When a neutral Cr monovacancy (VCr) in Cr3Co (space group Pm-3n) (32-site supercell, μ_Cr at the Cr-rich limit) is calculated with MACE-MPA-0 (machine-learned potential), the formation energy E_f is 2.2 eV.
We ran PBEsol on a neutral Cu-on-Pt antisite (CuPt) (next to 8 Cu and 4 Pt) in Pt3Cu5 (space group Cmmm) (32-site supercell, μ_Pt at the Pt-rich limit) and found that its formation energy E_f is 0.1 eV.
We ran PBEsol on a neutral Co monovacancy (VCo) in CoAuAgSn2 (space group P3m1) (30 atoms per supercell, pure elements as reference) and found that its formation energy E_f is -0.6 eV.
When a neutral Ta monovacancy (VTa) (6-fold site) in Ti3Ta3C4Si2 (space group P-3m1) (48 atoms per supercell, pure elements as reference) is calculated with SevenNet-l3i5 (machine-learned potential), the formation energy E_f is 4.7 eV.
We ran LDA on a neutral Te vacancy (site 7 of 10) in Nb3Te5 (space group P1) (32-atom cell, Te-rich) (remark: doubtful: it includes the strain energy of another functional's geometry) and found that its formation energy E_f is 3.2 eV.
We ran LDA on a neutral Hg-on-Zn antisite (HgZn) (next to 2 S and 2 Se) in HgZn3SSe3 (space group P1) (32 atoms per supercell, pure elements as reference) (remark: doubtful: it includes the strain energy of another functional's geometry) and found that its formation energy E_f is 0.9 eV.
When a neutral La monovacancy (VLa) in LaNiGe (space group P6_3/mmc) (24 atoms per supercell, pure elements as reference) is calculated with OFR2 (remark: doubtful: it includes the strain energy of another functional's geometry), the formation energy E_f is 4.7 eV.
We ran MACE-MPA-0 (machine-learned potential) on a neutral Ge monovacancy (VGe) (4-fold site) in Ba2Pt4NiGe3 (space group P-4m2) (30 atoms per supercell, pure elements as reference) and found that its formation energy E_f is 1.3 eV.